compound, symmetry, system, method, remark, result
LaZn5Ga7, C2, -, DFT-PBEsol, doubtful, density of states within about 0.4 eV of the Fermi level 0.358 states/eV per atom
Zr3N2, R-3c, "Pb substituting for Zr, 8.33% Pb", DFT-PBEsol, -, density of states within about 0.4 eV of the Fermi level 0.485 states/eV per atom
rhombohedral Pd20 Te7, "R-3, #148", "I at the Te position (ITe) (12-fold site), substituted fraction x = 1/14", DFT-HSE06, -, density of states within about 0.4 eV of the Fermi level 0.331 states/eV per atom
BaMg6Zn4, P-6m2, "neutral Ba interstitial, 33-atom cell", DFT-r2SCAN, -, density of states within about 0.4 eV of the Fermi level 0.374 states/eV per atom
cubic Cu4 Nb1 Pt1, "F-43m, #216", -, MVS, "doubtful: the average over energy may be far from the value at the Fermi level itself, and can even change the other way", density of states within about 0.4 eV of the Fermi level 0.486 states/eV per atom
Co5Pd4Ni, P3m1, -, WC, -, density of states within about 0.4 eV of the Fermi level 1.079 states/eV per atom; spin polarisation near the Fermi level -66.94 %; largest spin moment on one atom 1.954 μB
HfGe2, C2/c, "Ta substituting for Hf, 1 in 10", DFT-HSE06, -, density of states within about 0.4 eV of the Fermi level 0.283 states/eV per atom
tetragonal Fe2 Mn1 Ni1 Pt2, "P4/mmm, #123", "Al at the Fe position (AlFe) (site 3 of 3), substituted fraction x = 1/16", r²SCAN+rVV10, not the ground state, density of states within about 0.4 eV of the Fermi level 0.586 states/eV per atom; spin polarisation near the Fermi level -53.00 %; net spin moment of the cell 91.22 μB; largest spin moment on one atom 3.889 μB
Pt2Pd6AsP, Cm, -, DFT-PBEsol, -, density of states within about 0.4 eV of the Fermi level 0.497 states/eV per atom; energy of mixing from PtPd3P and PtPd3As in the C2/m structure 4.737 meV/atom
rhombohedral Cu1 Nb4 Ru1 W2, "R-3m, #166", -, DFT-PBEsol, -, density of states within about 0.4 eV of the Fermi level 0.606 states/eV per atom
tetragonal Co2 Hf1 Si2, "I4/mmm, #139", "La at the Hf position (LaHf), substituted fraction x = 1/5", DFT-PBEsol, -, density of states within about 0.4 eV of the Fermi level 0.593 states/eV per atom
tetragonal Cu1 O1, "P42/mmc, #131", "Co at the Cu position (CoCu), substituted fraction x = 1/16", DFT-HSE06, -, density of states within about 0.4 eV of the Fermi level 0.005 states/eV per atom; net spin moment of the cell 2 μB; largest spin moment on one atom 2.505 μB
cubic Cr1 Mn2 Si1, "Fm-3m, #225", "Cd at the Mn position (CdMn), substituted fraction x = 1/16", DFT (LDA), -, density of states within about 0.4 eV of the Fermi level 0.922 states/eV per atom
tetragonal Ga1 Ni9 V2, "P4/mmm, #123", -, DFT-r2SCAN, -, density of states within about 0.4 eV of the Fermi level 0.822 states/eV per atom; spin polarisation near the Fermi level 33.42 %
orthorhombic C2 N2 Nb1 Ti3, "Cmmm, #65", "neutral N-on-C antisite (NC), supercell of 32 atoms", DFT-HSE06, -, density of states within about 0.4 eV of the Fermi level 0.299 states/eV per atom
211 MAX phase Nb2AlC, -, "Bi at the Nb position (BiNb), substituted fraction x = 1/16", rev-vdW-DF2, -, density of states within about 0.4 eV of the Fermi level 0.414 states/eV per atom